* SrB$_{6}$ (space group #221): Meep, on r2SCAN wire-grid extinction ratio at 365 nm 16.3 dB, wire-grid transmittance at 365 nm 74 %
* Hf$_{3}$ZnN (space group #63): Meep, on r2SCAN wire-grid extinction ratio at 365 nm 23.0 dB, wire-grid transmittance at 365 nm 65 %
* Ni$_{12}$Pt$_{3}$Al (space group #123): Meep, on r2SCAN wire-grid extinction ratio at 365 nm 23.3 dB, wire-grid transmittance at 365 nm 68 %
* Sc$_{2}$Ru$_{5}$B$_{4}$ (space group #55): Meep, on r2SCAN wire-grid extinction ratio at 365 nm 43.2 dB, wire-grid transmittance at 365 nm 62 %
* Ca$_{4}$Pd$_{5}$P$_{5}$ (space group #63): Meep, on r2SCAN+rVV10 wire-grid extinction ratio at 365 nm 19.1 dB, wire-grid transmittance at 365 nm 65 %
* CoPt$_{3}$ (space group #221): Meep, on r2SCAN wire-grid extinction ratio at 365 nm 27.5 dB, wire-grid transmittance at 365 nm 71 %
* Ho$_{2}$MnSi$_{2}$ (space group #12): Meep, on r2SCAN wire-grid extinction ratio at 365 nm 27.1 dB, wire-grid transmittance at 365 nm 65 %
* Heusler Ni$_{2}$MnGe (space group #225), gap: HSE06, wavelength: 365, period: 100, width: 30, height: 150: an index that was given by hand (remark: with an index that was given by hand) wire-grid extinction ratio at 365 nm 30.5 dB, wire-grid transmittance at 365 nm 68 %, film's refractive index n at 365 nm 2.18, film's extinction coefficient k at 365 nm 3.22
* Pd$_{6}$SnSb (space group #123): Meep, on r2SCAN wire-grid extinction ratio at 365 nm 21.1 dB, wire-grid transmittance at 365 nm 64 %
* Mg3Ni2Hg2 (space group Cmmm): Meep, on r2SCAN+rVV10 wire-grid extinction ratio at 365 nm 25.4 dB, wire-grid transmittance at 365 nm 71 %
* A-site-ordered perovskite SrCu$_{3}$Sn$_{4}$O$_{12}$: Meep, on r2SCAN+U with the gap of HSE06 wire-grid extinction ratio at 365 nm 0.1 dB, wire-grid transmittance at 365 nm 96 %
* HfZr$_{2}$Ir$_{3}$ (space group #71), gap: HSE06, wavelength: 365, period: 100, width: 30, height: 150: an index that was given by hand (remark: with an index that was given by hand) wire-grid extinction ratio at 365 nm 32.9 dB, wire-grid transmittance at 365 nm 66 %, film's refractive index n at 365 nm 2.68, film's extinction coefficient k at 365 nm 2.87
* SrZn$_{2}$Ge$_{2}$ (space group #139): Meep, on r2SCAN wire-grid extinction ratio at 365 nm 33.6 dB, wire-grid transmittance at 365 nm 67 %
* zincblende InSb (space group #216): Meep, on r2SCAN+rVV10 with the gap of HSE06 wire-grid extinction ratio at 365 nm 33.1 dB, wire-grid transmittance at 365 nm 62 %
* MgRh$_{3}$O$_{6}$ (space group #10): Meep, on r2SCAN wire-grid extinction ratio at 365 nm 23.7 dB, wire-grid transmittance at 365 nm 67 %
* ZrBi (space group #63): Meep, on r2SCAN wire-grid extinction ratio at 365 nm 37.3 dB, wire-grid transmittance at 365 nm 64 %
* ordered Hf$_{0.75}$Zr$_{0.25}$N (space group #194): Meep, on r2SCAN wire-grid extinction ratio at 365 nm 5.5 dB, wire-grid transmittance at 365 nm 48 %
* LaCu$_{3}$ (space group #62): Meep, on r2SCAN wire-grid extinction ratio at 365 nm 25.8 dB, wire-grid transmittance at 365 nm 66 %
* murdochite-type Ni6MnO8 (space group Fm-3m): Meep, on r2SCAN+U with the gap of HSE06 wire-grid extinction ratio at 365 nm 0.4 dB, wire-grid transmittance at 365 nm 96 %
* Zr2CO (space group R-3m): Meep, on r2SCAN wire-grid extinction ratio at 365 nm 9.5 dB, wire-grid transmittance at 365 nm 62 %
* YNiO$_{3}$ (space group #62), gap: own, wavelength: 365, period: 100, width: 30, height: 150: Meep, on r2SCAN wire-grid extinction ratio at 365 nm 8.4 dB, wire-grid transmittance at 365 nm 68 %
* Mg$_{2}$Ag$_{6}$In (space group #136): Meep, on r2SCAN wire-grid extinction ratio at 365 nm 18.9 dB, wire-grid transmittance at 365 nm 68 %
* ZrTaO4 (space group P21/c): Meep, on r2SCAN wire-grid extinction ratio at 365 nm 0.2 dB, wire-grid transmittance at 365 nm 96 %
* Y$_{4}$ZnGa$_{3}$ (space group #44), gap: HSE06, wavelength: 365, period: 100, width: 30, height: 150: Meep, on r2SCAN wire-grid extinction ratio at 365 nm 16.9 dB, wire-grid transmittance at 365 nm 67 %
* Ta$_{11}$Al$_{4}$ (space group #10): Meep, on r2SCAN wire-grid extinction ratio at 365 nm 29.9 dB, wire-grid transmittance at 365 nm 66 %
* Fe$_{2}$Si (space group #164): Meep, on r2SCAN+rVV10 wire-grid extinction ratio at 365 nm 28.3 dB, wire-grid transmittance at 365 nm 66 %
* Zr$_{3}$Zn$_{3}$C (space group #227): Meep, on r2SCAN wire-grid extinction ratio at 365 nm 29.6 dB, wire-grid transmittance at 365 nm 65 %
* YPt$_{4}$Ga$_{6}$ (space group #187): Meep, on r2SCAN wire-grid extinction ratio at 365 nm 24.1 dB, wire-grid transmittance at 365 nm 65 %
* NpPd$_{3}$ (space group #221): Meep, on r2SCAN wire-grid extinction ratio at 365 nm 40.9 dB, wire-grid transmittance at 365 nm 64 %
* double perovskite Ba$_{2}$GdNbO$_{6}$ (space group #87): Meep, on r2SCAN with the gap of HSE06 wire-grid extinction ratio at 365 nm 0.0 dB, wire-grid transmittance at 365 nm 96 %
* Li3Mn3Ti2O10 (space group P-1): Meep, on r2SCAN+U with the gap of HSE06 wire-grid extinction ratio at 365 nm 2.5 dB, wire-grid transmittance at 365 nm 90 %
* Fe$_{2}$Co$_{3}$Ga (space group #164): Meep, on r2SCAN wire-grid extinction ratio at 365 nm 32.4 dB, wire-grid transmittance at 365 nm 68 %